Computed values

Calculations on ordered Mg$_{0.5}$Zn$_{0.5}$O (R3m, #160) with PBEsol (remark: without LO-TO splitting) yield a highest phonon wavenumber at q = 0 (without LO–TO splitting) of 542 1/cm.